First-principles data

GGA-PBEsol run on TiSiC2 (space group P63mc) (remark: doubtful: it includes the strain energy of another functional's geometry) finished: ΔE_f = -0.10 eV per atom
GGA-PBEsol run on ZrWN2O2 (space group C2/m) finished: ΔE_f = -1.75 eV per atom
SevenNet-l3i5 (machine-learned potential) run on orthorhombic strontium tin oxide (space group Pnma) finished: ΔE_f = -2.22 eV per atom
PET-MAD-S 1.6 (machine-learned potential) run on Ge4Te3Se, sheet (remark: doubtful: it relaxed to a cell whose proportions differ from the given one's by over 8%) finished: ΔE_f = 0.00 eV per atom
rVV10 run on GeBiSbTe4 (space group R3m), sheet, 1 layer (remark: doubtful: it includes the strain energy of another functional's geometry) finished: ΔE_f = -0.07 eV per atom
GGA-PBE run on Hf2ZrS6 (space group P-31m) (remark: doubtful: it includes the strain energy of another functional's geometry) finished: ΔE_f = -1.63 eV per atom
PBE+D3 run on Sn2ZnO3 (space group P21/m), sheet, 1 layer (remark: doubtful: it includes the strain energy of another functional's geometry) finished: ΔE_f = -1.07 eV per atom
r2SCAN+rVV10 run on ZrTi5N6 (space group C2/m) finished: ΔE_f = -2.00 eV per atom